Simulation summary

* tetragonal SrCuSi$_{3}$ (space group No. 107): DFT-r2SCAN interband part of Im ε(ω) at a photon energy of 0.5 eV 35, interband part of Im ε(ω) at a photon energy of 0.75 eV 19, interband part of Im ε(ω) at a photon energy of 1 eV 15, interband part of Im ε(ω) at a photon energy of 1.25 eV 17, interband part of Im ε(ω) at a photon energy of 1.5 eV 21, interband part of Im ε(ω) at a photon energy of 2 eV 20
* SrAcPd2 (space group Amm2): DFT-r2SCAN interband part of Im ε(ω) at a photon energy of 3 eV 10, interband part of Im ε(ω) at a photon energy of 5 eV 5.1
* orthorhombic Zr$_{3}$ZnN (space group No. 63): DFT-r2SCAN interband part of Im ε(ω) at a photon energy of 3 eV 11, interband part of Im ε(ω) at a photon energy of 5 eV 8.1
* tetragonal Ca$_{2}$YSnN (space group No. 123): DFT-r2SCAN interband part of Im ε(ω) at a photon energy of 3 eV 11, interband part of Im ε(ω) at a photon energy of 5 eV 8.1
* tetragonal LiThAlSi$_{2}$ (space group No. 119): DFT-r2SCAN interband part of Im ε(ω) at a photon energy of 3 eV 16, interband part of Im ε(ω) at a photon energy of 5 eV 8.4
* LaPd2Ag3 (space group P6/mmm): DFT-r2SCAN interband part of Im ε(ω) at a photon energy of 0.5 eV 102, interband part of Im ε(ω) at a photon energy of 0.75 eV 68, interband part of Im ε(ω) at a photon energy of 1 eV 43, interband part of Im ε(ω) at a photon energy of 1.25 eV 25, interband part of Im ε(ω) at a photon energy of 1.5 eV 15, interband part of Im ε(ω) at a photon energy of 2 eV 10
* tetragonal ZrTaCu$_{2}$Ge$_{4}$ (space group No. 99): DFT-r2SCAN interband part of Im ε(ω) at a photon energy of 3 eV 18, interband part of Im ε(ω) at a photon energy of 5 eV 13
* CrCoIr2 (space group Pmm2): DFT-r2SCAN interband part of Im ε(ω) at a photon energy of 0.5 eV 79, interband part of Im ε(ω) at a photon energy of 0.75 eV 58, interband part of Im ε(ω) at a photon energy of 1 eV 52, interband part of Im ε(ω) at a photon energy of 1.25 eV 45, interband part of Im ε(ω) at a photon energy of 1.5 eV 45, interband part of Im ε(ω) at a photon energy of 2 eV 42
* monoclinic Pd$_{2}$Ag$_{2}$Bi (space group No. 12): DFT-r2SCAN interband part of Im ε(ω) at a photon energy of 3 eV 10, interband part of Im ε(ω) at a photon energy of 5 eV 5.7
* tetragonal La$_{2}$Rh$_{3}$AuSn$_{4}$ (space group No. 115): DFT-r2SCAN interband part of Im ε(ω) at a photon energy of 3 eV 7.9, interband part of Im ε(ω) at a photon energy of 5 eV 7.5
* tetragonal Y$_{2}$Pd$_{4}$AuGe$_{3}$ (space group No. 115): DFT-r2SCAN interband part of Im ε(ω) at a photon energy of 0.5 eV 81, interband part of Im ε(ω) at a photon energy of 0.75 eV 45, interband part of Im ε(ω) at a photon energy of 1 eV 32, interband part of Im ε(ω) at a photon energy of 1.25 eV 25, interband part of Im ε(ω) at a photon energy of 1.5 eV 15, interband part of Im ε(ω) at a photon energy of 2 eV 8.7
* cubic NiPdCuSn (space group No. 216): DFT-r2SCAN interband part of Im ε(ω) at a photon energy of 0.5 eV 8.3, interband part of Im ε(ω) at a photon energy of 0.75 eV 3.0, interband part of Im ε(ω) at a photon energy of 1 eV 3.2, interband part of Im ε(ω) at a photon energy of 1.25 eV 8.1, interband part of Im ε(ω) at a photon energy of 1.5 eV 10, interband part of Im ε(ω) at a photon energy of 2 eV 10